Calculated properties

| Compound | Case | Functional | Remark | Piezoelectric coefficient d33 [pm/V] | Piezoelectric coefficient d31 [pm/V] | Piezoelectric coefficient d32 [pm/V] | Piezoelectric coefficient d15 [pm/V] | Piezoelectric coefficient d24 [pm/V] | d33,f (clamped film, along c) [pm/V] |
|---|---|---|---|---|---|---|---|---|---|
| polar orthorhombic (Pca21) HfO2 with La on 3.12% of the cation sites and P on 3.12% of the cation sites | stress-free, one quasi-random Hf30LaPO64 cell, single domain, axis 1 the long one and 3 along the polarization as counted from fluorite | r²SCAN+rVV10 | not checked against measurements | -1.6 | -3.6 | -1.7 | -2.0 | 7.4 | -3.36 |
| polar orthorhombic (Pca21) HfO2 with Sr on 6.25% of the cation sites and W on 6.25% of the cation sites | stress-free, one quasi-random Hf28Sr2W2O64 cell, single domain, axis 1 the long one and 3 along the polarization as counted from fluorite | r2SCAN | not checked against measurements | -2.0 | -7.8 | -1.4 | -4.7 | 7.2 | -4.36 |